* Sr$_{3}$Al$_{10}$Si$_{2}$ (C2/m), (2 2 $\bar{1}$) surface: r2SCAN work function 3.78 eV